Calculated properties

La3YSc4S12 (Pm, no. 6) by MS0 → average electron effective mass 1.04 m0
CdGa2SiO6 (R3, no. 146) by optB88-vdW → average electron effective mass 0.22 m0